Relaxed structures from a DFT study of SiCl2F2 adsorbed on Co/Si-terminated CoSi2(110)

They can include metastable forms and reference structures, such as a clean host or a free molecule. Learned potentials proposed many of the starting structures, and made any amorphous part.

A slab (Cl2Co30F2Si61), relaxed in rev-vdW-DF2 with the first 54 atoms held:
95
Lattice="11.3475 0 0 -3.7825 10.6985 0 0 0 27.5" pbc="T T F"
Co 0 0 6
Si 6.935 0.446 6
Si 9.456 1.337 6
Co 5.043 1.783 6
Si 0.63 2.229 6
Si 3.152 3.12 6
Co -1.261 3.566 6
Si 5.674 4.012 6
Si 8.195 4.904 6
Co 3.783 5.349 6
Si -0.63 5.795 6
Si 1.891 6.687 6
Co -2.522 7.132 6
Si 4.413 7.578 6
Si 6.935 8.47 6
Co 2.522 8.915 6
Si -1.891 9.361 6
Si 0.63 10.253 6
Si 1.261 0.446 7.891
Co 8.195 0.892 7.891
Si 3.783 1.337 7.891
Si 6.304 2.229 7.891
Co 1.891 2.675 7.891
Si 8.826 3.12 7.891
Si 0 4.012 7.891
Co 6.935 4.458 7.891
Si 2.522 4.904 7.891
Si 5.043 5.795 7.891
Co 0.63 6.241 7.891
Si 7.565 6.687 7.891
Si -1.261 7.578 7.891
Co 5.674 8.024 7.891
Si 1.261 8.47 7.891
Si 3.782 9.361 7.891
Co -0.63 9.807 7.891
Si 6.304 10.253 7.891
Co 0 0 9.783
Si 6.935 0.446 9.783
Si 9.456 1.337 9.783
Co 5.043 1.783 9.783
Si 0.63 2.229 9.783
Si 3.152 3.12 9.783
Co -1.261 3.566 9.783
Si 5.674 4.012 9.783
Si 8.195 4.904 9.783
Co 3.783 5.349 9.783
Si -0.63 5.795 9.783
Si 1.891 6.687 9.783
Co -2.522 7.132 9.783
Si 4.413 7.578 9.783
Si 6.935 8.47 9.783
Co 2.522 8.915 9.783
Si -1.891 9.361 9.783
Si 0.63 10.253 9.783
Co 8.193 0.889 11.607
Co 6.935 4.458 11.611
Co 5.67 8.025 11.608
Si 1.246 0.442 11.691
Si 3.797 1.344 11.692
Si 6.303 2.229 11.694
Co 1.891 2.675 11.682
Si 8.826 3.117 11.693
Si -0.014 4.009 11.691
Si 2.538 4.906 11.692
Si 5.042 5.796 11.695
Co 0.633 6.244 11.684
Si 7.563 6.688 11.692
Si -1.275 7.575 11.69
Si 1.281 8.476 11.703
Si 3.775 9.36 11.71
Co -0.627 9.807 11.683
Si 6.303 10.252 11.694
Si 0.564 2.207 13.499
Si 3.217 3.141 13.502
Si -0.704 5.771 13.496
Si 1.96 6.701 13.493
Si -1.963 9.34 13.497
Si 0.694 10.281 13.492
Si 7.006 0.483 13.563
Si 9.387 1.311 13.567
Co 5.067 1.792 13.567
Co 10.063 3.557 13.562
Si 5.739 4.037 13.56
Si 8.132 4.88 13.562
Co 3.807 5.356 13.568
Co 8.801 7.126 13.561
Si 4.49 7.597 13.562
Si 6.866 8.445 13.568
Co 2.542 8.923 13.598
Co 7.54 10.691 13.564
Cl 2.682 8.968 16.733
F 0.454 7.025 16.758
F -0.227 9.496 16.796
Si 0.821 8.446 17.352
Cl 0.704 8.383 19.366

A slab (Cl2Co30F2Si61), relaxed in rev-vdW-DF2 with the first 54 atoms held:
95
Lattice="11.3475 0 0 -3.7825 10.6985 0 0 0 27.5" pbc="T T F"
Co 0 0 6
Si 6.935 0.446 6
Si 9.456 1.337 6
Co 5.043 1.783 6
Si 0.63 2.229 6
Si 3.152 3.12 6
Co -1.261 3.566 6
Si 5.674 4.012 6
Si 8.195 4.904 6
Co 3.783 5.349 6
Si -0.63 5.795 6
Si 1.891 6.687 6
Co -2.522 7.132 6
Si 4.413 7.578 6
Si 6.935 8.47 6
Co 2.522 8.915 6
Si -1.891 9.361 6
Si 0.63 10.253 6
Si 1.261 0.446 7.891
Co 8.195 0.892 7.891
Si 3.783 1.337 7.891
Si 6.304 2.229 7.891
Co 1.891 2.675 7.891
Si 8.826 3.12 7.891
Si 0 4.012 7.891
Co 6.935 4.458 7.891
Si 2.522 4.904 7.891
Si 5.043 5.795 7.891
Co 0.63 6.241 7.891
Si 7.565 6.687 7.891
Si -1.261 7.578 7.891
Co 5.674 8.024 7.891
Si 1.261 8.47 7.891
Si 3.782 9.361 7.891
Co -0.63 9.807 7.891
Si 6.304 10.253 7.891
Co 0 0 9.783
Si 6.935 0.446 9.783
Si 9.456 1.337 9.783
Co 5.043 1.783 9.783
Si 0.63 2.229 9.783
Si 3.152 3.12 9.783
Co -1.261 3.566 9.783
Si 5.674 4.012 9.783
Si 8.195 4.904 9.783
Co 3.783 5.349 9.783
Si -0.63 5.795 9.783
Si 1.891 6.687 9.783
Co -2.522 7.132 9.783
Si 4.413 7.578 9.783
Si 6.935 8.47 9.783
Co 2.522 8.915 9.783
Si -1.891 9.361 9.783
Si 0.63 10.253 9.783
Co 8.197 0.894 11.612
Co 6.936 4.458 11.606
Co 5.676 8.024 11.612
Si 1.245 0.442 11.695
Si 3.795 1.341 11.692
Si 6.303 2.23 11.695
Co 1.888 2.675 11.677
Si 8.831 3.122 11.704
Si -0.017 4.004 11.699
Si 2.537 4.906 11.691
Si 5.044 5.795 11.694
Co 0.629 6.24 11.679
Si 7.57 6.687 11.703
Si -1.28 7.575 11.698
Si 1.275 8.475 11.691
Si 3.783 9.363 11.693
Co -0.633 9.805 11.678
Si 6.307 10.254 11.697
Si 0.577 2.212 13.508
Si 3.208 3.138 13.506
Si -0.687 5.778 13.483
Si 1.96 6.708 13.498
Si -1.949 9.344 13.506
Si 0.691 10.272 13.503
Si 6.997 0.472 13.563
Si 9.391 1.31 13.561
Co 5.063 1.791 13.564
Co 10.065 3.564 13.587
Si 5.74 4.036 13.567
Si 8.116 4.873 13.555
Co 3.805 5.354 13.563
Co 8.806 7.121 13.586
Si 4.476 7.601 13.565
Si 6.868 8.449 13.561
Co 2.544 8.924 13.562
Co 7.545 10.693 13.571
Cl 9.901 3.712 16.907
F 0.255 6.129 16.861
Cl 8.739 6.863 16.924
Si -1.109 5.623 17.487
F -0.964 5.667 19.062

A slab (Cl2Co30F2Si61), relaxed in rev-vdW-DF2 with the first 54 atoms held:
95
Lattice="11.3475 0 0 -3.7825 10.6985 0 0 0 27.5" pbc="T T F"
Co 0 0 6
Si 6.935 0.446 6
Si 9.456 1.337 6
Co 5.043 1.783 6
Si 0.63 2.229 6
Si 3.152 3.12 6
Co -1.261 3.566 6
Si 5.674 4.012 6
Si 8.195 4.904 6
Co 3.783 5.349 6
Si -0.63 5.795 6
Si 1.891 6.687 6
Co -2.522 7.132 6
Si 4.413 7.578 6
Si 6.935 8.47 6
Co 2.522 8.915 6
Si -1.891 9.361 6
Si 0.63 10.253 6
Si 1.261 0.446 7.891
Co 8.195 0.892 7.891
Si 3.783 1.337 7.891
Si 6.304 2.229 7.891
Co 1.891 2.675 7.891
Si 8.826 3.12 7.891
Si 0 4.012 7.891
Co 6.935 4.458 7.891
Si 2.522 4.904 7.891
Si 5.043 5.795 7.891
Co 0.63 6.241 7.891
Si 7.565 6.687 7.891
Si -1.261 7.578 7.891
Co 5.674 8.024 7.891
Si 1.261 8.47 7.891
Si 3.782 9.361 7.891
Co -0.63 9.807 7.891
Si 6.304 10.253 7.891
Co 0 0 9.783
Si 6.935 0.446 9.783
Si 9.456 1.337 9.783
Co 5.043 1.783 9.783
Si 0.63 2.229 9.783
Si 3.152 3.12 9.783
Co -1.261 3.566 9.783
Si 5.674 4.012 9.783
Si 8.195 4.904 9.783
Co 3.783 5.349 9.783
Si -0.63 5.795 9.783
Si 1.891 6.687 9.783
Co -2.522 7.132 9.783
Si 4.413 7.578 9.783
Si 6.935 8.47 9.783
Co 2.522 8.915 9.783
Si -1.891 9.361 9.783
Si 0.63 10.253 9.783
Co 8.193 0.888 11.608
Co 6.935 4.457 11.611
Co 5.67 8.025 11.608
Si 1.247 0.441 11.691
Si 3.797 1.343 11.692
Si 6.303 2.228 11.694
Co 1.891 2.674 11.682
Si 8.826 3.117 11.692
Si -0.014 4.008 11.691
Si 2.538 4.905 11.692
Si 5.043 5.796 11.694
Co 0.633 6.243 11.685
Si 7.562 6.687 11.692
Si -1.275 7.574 11.69
Si 1.281 8.476 11.703
Si 3.775 9.359 11.71
Co -0.627 9.807 11.683
Si 6.304 10.252 11.694
Si 0.565 2.207 13.5
Si 3.217 3.14 13.502
Si -0.706 5.77 13.495
Si 1.963 6.701 13.49
Si -1.962 9.339 13.497
Si 0.693 10.28 13.494
Si 7.006 0.482 13.563
Si 9.388 1.311 13.567
Co 5.067 1.79 13.568
Co 10.063 3.556 13.561
Si 5.739 4.035 13.559
Si 8.132 4.88 13.562
Co 3.808 5.356 13.567
Co 8.801 7.126 13.561
Si 4.49 7.596 13.563
Si 6.866 8.445 13.568
Co 2.542 8.922 13.597
Co 7.541 10.69 13.564
Cl 2.664 8.958 16.738
F 0.625 6.817 16.761
F -0.282 9.214 16.769
Si 0.854 8.272 17.344
Cl 0.72 8.213 19.357

A slab (Cl2Co30F2Si61), relaxed in rev-vdW-DF2 with the first 54 atoms held:
95
Lattice="11.3475 0 0 -3.7825 10.6985 0 0 0 27.5" pbc="T T F"
Co 0 0 6
Si 6.935 0.446 6
Si 9.456 1.337 6
Co 5.043 1.783 6
Si 0.63 2.229 6
Si 3.152 3.12 6
Co -1.261 3.566 6
Si 5.674 4.012 6
Si 8.195 4.904 6
Co 3.783 5.349 6
Si -0.63 5.795 6
Si 1.891 6.687 6
Co -2.522 7.132 6
Si 4.413 7.578 6
Si 6.935 8.47 6
Co 2.522 8.915 6
Si -1.891 9.361 6
Si 0.63 10.253 6
Si 1.261 0.446 7.891
Co 8.195 0.892 7.891
Si 3.783 1.337 7.891
Si 6.304 2.229 7.891
Co 1.891 2.675 7.891
Si 8.826 3.12 7.891
Si 0 4.012 7.891
Co 6.935 4.458 7.891
Si 2.522 4.904 7.891
Si 5.043 5.795 7.891
Co 0.63 6.241 7.891
Si 7.565 6.687 7.891
Si -1.261 7.578 7.891
Co 5.674 8.024 7.891
Si 1.261 8.47 7.891
Si 3.782 9.361 7.891
Co -0.63 9.807 7.891
Si 6.304 10.253 7.891
Co 0 0 9.783
Si 6.935 0.446 9.783
Si 9.456 1.337 9.783
Co 5.043 1.783 9.783
Si 0.63 2.229 9.783
Si 3.152 3.12 9.783
Co -1.261 3.566 9.783
Si 5.674 4.012 9.783
Si 8.195 4.904 9.783
Co 3.783 5.349 9.783
Si -0.63 5.795 9.783
Si 1.891 6.687 9.783
Co -2.522 7.132 9.783
Si 4.413 7.578 9.783
Si 6.935 8.47 9.783
Co 2.522 8.915 9.783
Si -1.891 9.361 9.783
Si 0.63 10.253 9.783
Co 8.194 0.886 11.609
Co 6.934 4.457 11.614
Co 5.668 8.026 11.61
Si 1.249 0.437 11.692
Si 3.8 1.339 11.694
Si 6.304 2.227 11.695
Co 1.892 2.674 11.686
Si 8.825 3.116 11.692
Si -0.013 4.01 11.689
Si 2.536 4.908 11.692
Si 5.041 5.796 11.695
Co 0.633 6.247 11.682
Si 7.562 6.689 11.693
Si -1.277 7.579 11.692
Si 1.281 8.48 11.708
Si 3.771 9.358 11.715
Co -0.626 9.807 11.663
Si 6.306 10.251 11.696
Si 0.557 2.203 13.494
Si 3.224 3.142 13.498
Si -0.703 5.77 13.492
Si 1.952 6.699 13.5
Si -1.929 9.352 13.514
Si 0.658 10.267 13.511
Si 7.005 0.482 13.558
Si 9.394 1.308 13.569
Co 5.068 1.782 13.569
Co 10.062 3.557 13.559
Si 5.733 4.03 13.559
Si 8.136 4.886 13.561
Co 3.804 5.358 13.568
Co 8.801 7.133 13.561
Si 4.484 7.599 13.56
Si 6.865 8.444 13.566
Co 2.534 8.926 13.607
Co 7.548 10.684 13.565
Cl 2.802 8.961 16.698
Cl -0.199 7.497 17.013
F 0.249 10.417 17.011
Si 0.944 9.085 17.51
F 1.083 9.17 19.083

A slab (Cl2Co30F2Si61), relaxed in rev-vdW-DF2 with the first 54 atoms held:
95
Lattice="11.3475 0 0 -3.7825 10.6985 0 0 0 27.5" pbc="T T F"
Co 0 0 6
Si 6.935 0.446 6
Si 9.456 1.337 6
Co 5.043 1.783 6
Si 0.63 2.229 6
Si 3.152 3.12 6
Co -1.261 3.566 6
Si 5.674 4.012 6
Si 8.195 4.904 6
Co 3.783 5.349 6
Si -0.63 5.795 6
Si 1.891 6.687 6
Co -2.522 7.132 6
Si 4.413 7.578 6
Si 6.935 8.47 6
Co 2.522 8.915 6
Si -1.891 9.361 6
Si 0.63 10.253 6
Si 1.261 0.446 7.891
Co 8.195 0.892 7.891
Si 3.783 1.337 7.891
Si 6.304 2.229 7.891
Co 1.891 2.675 7.891
Si 8.826 3.12 7.891
Si 0 4.012 7.891
Co 6.935 4.458 7.891
Si 2.522 4.904 7.891
Si 5.043 5.795 7.891
Co 0.63 6.241 7.891
Si 7.565 6.687 7.891
Si -1.261 7.578 7.891
Co 5.674 8.024 7.891
Si 1.261 8.47 7.891
Si 3.782 9.361 7.891
Co -0.63 9.807 7.891
Si 6.304 10.253 7.891
Co 0 0 9.783
Si 6.935 0.446 9.783
Si 9.456 1.337 9.783
Co 5.043 1.783 9.783
Si 0.63 2.229 9.783
Si 3.152 3.12 9.783
Co -1.261 3.566 9.783
Si 5.674 4.012 9.783
Si 8.195 4.904 9.783
Co 3.783 5.349 9.783
Si -0.63 5.795 9.783
Si 1.891 6.687 9.783
Co -2.522 7.132 9.783
Si 4.413 7.578 9.783
Si 6.935 8.47 9.783
Co 2.522 8.915 9.783
Si -1.891 9.361 9.783
Si 0.63 10.253 9.783
Co 8.195 0.892 11.611
Co 6.937 4.461 11.607
Co 5.678 8.022 11.608
Si 1.245 0.444 11.692
Si 3.796 1.341 11.691
Si 6.304 2.232 11.692
Co 1.891 2.675 11.682
Si 8.826 3.121 11.694
Si -0.015 4.006 11.692
Si 2.536 4.908 11.691
Si 5.044 5.796 11.694
Co 0.627 6.241 11.683
Si 7.573 6.689 11.711
Si -1.281 7.572 11.704
Si 1.275 8.473 11.69
Si 3.785 9.36 11.692
Co -0.633 9.805 11.684
Si 6.305 10.252 11.694
Si 0.565 2.208 13.501
Si 3.219 3.143 13.499
Si -0.692 5.767 13.493
Si 1.962 6.708 13.497
Si -1.961 9.347 13.491
Si 0.704 10.277 13.496
Si 6.998 0.469 13.562
Si 9.391 1.314 13.559
Co 5.067 1.793 13.561
Co 10.063 3.559 13.568
Si 5.742 4.038 13.567
Si 8.124 4.866 13.562
Co 3.807 5.357 13.563
Co 8.805 7.125 13.6
Si 4.482 7.603 13.568
Si 6.857 8.452 13.562
Co 2.547 8.922 13.561
Co 7.54 10.691 13.567
Cl 8.673 7.074 16.709
F 0.267 6.77 16.765
F -0.6 9.181 16.768
Si -0.858 7.726 17.337
Cl -0.744 7.765 19.351
